Calculated properties

With DFT (r2SCAN), we obtain for C on O's site next to Lu on Hf's site in monoclinic HfO2 [P21/c] (charge +2, at a 3-fold site of O, C1 symmetry, local vibrational mode: the highest of 2, mainly a stretch of O-C) (remark: its lab check passed, but had no case like this) a change in harmonic wavenumber when the defect's carbon-12 atom is replaced by carbon-13 of -25.5 1/cm and a Δω$_{harm}$ (¹⁶O → ¹⁸O at an O site 1.37 Å from the defect C) of -20.1 1/cm. Calculations on a surface In atom (bonded to 5 O; 3.6 Å below the adsorbate-free surface's top heavy atom) beside reacted (3-dimethylaminopropyl)dimethylindium (split into C6H15InN (on O) and CH3 (on In)) on bare a-InGaZnO$_4$ (coverage 0.86 per nm²) with PBEsol ΔSCF on r2SCAN+rVV10 geometries (remark: its lab check passed, but had no case like this; one small patch, and a learned potential made the glass; its calibration, in a metal, may not carry over; other products may be lower) yield a BE(In 3d5/2) relative to E$_{vac}$ of the surface prior to adsorption (single-line experimental calibration) of 450.18 eV. Calculations on the gas-phase dissociation SnMe(OH)2 → SnMe(OH) + OH with r2SCAN-D4//ωB97X-D3(BJ) (remark: not checked against measurements) yield a 0 K bond dissociation energy of 2.52 eV. Calculations on the reaction Sr(CH3)* + F* + CH4(g) → Sr(CH3)2* + HF(g) at a top Sr atom (originally bonded to 7 F) on (111)-oriented SrF$_2$ surface (1.29 nm² cell) with rev-vdW-DF2//r2SCAN+rVV10 (remark: not checked against measurements) yield a ΔE of ligand uptake of 3.16 eV.